Computed values

| formula | space group | case | theory | remark | result |
|---|---|---|---|---|---|
| cubic BAs | F-43m | interstitial Ta, charge +1, no free-carrier scattering, 1e20 defects/cm³ | HSE06 (partly with r²SCAN force constants) + T-matrix and Boltzmann transport | the same calculation in r2SCAN missed its lab check on dopants that give free carriers; from a small supercell, whose images affect the defect strongly | mean phonon-defect scattering rate from the force-constant change alone (1.5 THz) 7.2 ns⁻¹; mean phonon-defect scattering rate from the force-constant change alone (2 THz) 39 ns⁻¹; mean phonon-defect scattering rate from the force-constant change alone (3 THz) 150 ns⁻¹; mean phonon-defect scattering rate from the force-constant change alone (4 THz) 180 ns⁻¹; mean phonon-defect scattering rate from the force-constant change alone (6 THz) 140 ns⁻¹; mean phonon-defect scattering rate from the force-constant change alone (8 THz) 120 ns⁻¹ |
| amorphous SiO$_{2}$ with a surface Si-CH$_{3}$ density of 4.1 nm⁻² | - | etch step (*O)3Si(CH3) + HF(g) + H2O(g) → (*O)2SiF(CH3) + *OH + H2O(g) (HF breaking the Si-O back bond, with H2O as the proton's relay), at the Si atom initially coordinated to three O at 1.62, 1.64 and 1.67 Å and one C at 1.85 Å, breaking the 1.62 Å bond, 1.45 nm² supercell | HSE06-D3(BJ)//r²SCAN+rVV10 with a ωB97M-V cluster correction | r2SCAN+rVV10 missed its lab check on barriers; may include the release of crowding strain; one patch of a glass that a learned potential made; one site of one small amorphous model | activation barrier (from the adsorbed state) 1.01 eV; transition-state energy (relative to the separated reactants) 0.01 eV; reverse barrier (from the adsorbed products) 0.61 eV |
| decomposition of surface-bound CH$_{2}$OH to surface-bound CHOH and hydrogen adatom on Mo(111) | - | - | harmonic transition-state theory on optB88-vdW//rev-vdW-DF2 | the same calculation in rev-vdW-DF2 missed its lab check on barriers | log10 of the forward rate constant in s⁻¹ (200 °C) 7.1; log10 of the forward rate constant in s⁻¹ (300 °C) 8.1; log10 of the forward rate constant in s⁻¹ (400 °C) 8.9; log10 of the backward rate constant in s⁻¹ (300 °C, per site at unit coverages) 6.8 |
| zinc-blende InAs | F-43m | Si$_{\mathrm{i}}$ defect, 1×10²⁰ cm⁻³ of defects in the +2 charge state, neglecting phonon-carrier scattering | HSE06 (partly with r²SCAN force constants) + T-matrix and Boltzmann transport | the same calculation in r2SCAN missed its lab check on dopants that give free carriers; the defect's scattering is probably a little low | mean phonon-defect scattering rate from the force-constant change alone (0.5 THz) 0.016 ns⁻¹; mean phonon-defect scattering rate from the force-constant change alone (1 THz) 1.2 ns⁻¹; mean phonon-defect scattering rate from the force-constant change alone (1.5 THz) 38 ns⁻¹; mean phonon-defect scattering rate from the force-constant change alone (2 THz) 89 ns⁻¹ |
| transition state of the gas-phase ligand exchange Pt(CH3)2(cod) + Si2H6 → PtH(CH3)(cod) + CH3SiH2SiH3 | - | singlet path, step 2 of 2; cod: 1,5-cyclooctadiene | ωB97X-D3(BJ) | - | magnitude of the imaginary frequency 73 cm-1; Pt-Si distance (additional bond between the two reactants) 2.40 Å; Pt-Si Mayer bond order (additional bond between the two reactants) 0.52; total Hirshfeld charge on the first reactant's atoms 0.17 e |
| protonolysis reaction SiHCl$_{3}$(g) + HI(g) → SiHCl$_{2}$I(g) + HCl(g) | - | - | CCSD(T)//ωB97X-D3(BJ) | the same calculation in ωB97M-V missed its lab check on activation energies; its basis overbinds saddles with such heavy atoms, so the barrier is probably too low | activation enthalpy at 298 K (from separated reactants, singlet path) 171.5 kJ/mol |
| the gas-phase ion-pair formation e⁻ + CHClI → CClI⁺ + H⁻ + e⁻ | - | - | PBE0-D3(BJ)//ωB97X-D3(BJ) | not checked against measurements | thermochemical threshold energy at 0 K 11.71 eV |
| decomposition of surface-bound CH$_{3}$C(C)CH$_{3}$ to surface-bound CH$_{3}$C(C)CH$_{2}$ and hydrogen adatom on Ru(0001) | - | - | RPBE//rev-vdW-DF2 | not checked against measurements | reaction energy (each species adsorbed separately) -0.04 eV |
| free-standing (001) slab of polar orthorhombic (Pca21) HfO$_{2}$ with 12 cation layers | - | polar axis along c, clean surfaces, labeled by the as-cut polarization | r²SCAN on r²SCAN+rVV10 geometries | not checked against measurements | energy of the crystal that it was cut from relative to the bulk monoclinic (P21/c) phase 61.7 meV per cation |
| gaseous ZrMe⁻ | - | triplet, anion of: methylzirconium | ωB97X-D3(BJ) | - | zero-point energy 0.872 eV; lowest harmonic wavenumber 340 cm-1; highest harmonic wavenumber 3023 cm-1 |
| shorted SrRuO$_{3}$(001)/PbTiO$_{3}$(001)/SrRuO$_{3}$(001) MFM stack (tetragonal P4mm ferroelectric, SrO electrode termination) | - | 17 cation planes thick, ending in TiO2, cubic perovskite SrRuO3 strained to fit the film, abrupt single-domain model, with Sn in place of all the outermost cations at its top interface, at the top electrode | r²SCAN+rVV10 | this method missed its lab check; sensitive to spin; a band edge is near the Fermi level in r2SCAN+rVV10, so carriers may spill into the film; carriers spilled into the film in r2SCAN+rVV10, so barriers and fields reflect a pinned band edge, not the interface; includes any change in the interface's bonding | change in the electron barrier on polarization switching (pointing away from the electrode minus toward it) 1.22 eV; change in the electron barrier on polarization switching (pointing away from the electrode minus toward it, scaled to a thick film) 2.52 eV; effective screening length 0.122 Å |
| InGaZnO$_{4}$ | P2/m | nearest-neighbor Hf$_{\mathrm{In}}$–V$_{\mathrm{In}}$ pair, Ga and Zn ordered in rows, charge -1, spin 1/2, on the In site with 6 O at a mean 2.19 Å and the In site with 6 O at a mean 2.19 Å, about C1 symmetry, nucleus: Hf with 6 O at 1.96 to 2.25 Å, part of the defect, 5.24 Å from the atom with the most spin | PBEsol on HSE06 geometries | - | net spin on the atom (in its Voronoi cell) 0.000 electrons |